Computed values

Ti2Ge, (10-10) film, about 12 Å thick, with Ni for the outermost Ti / HISS+SOC / calculated band gap: 0.00 eV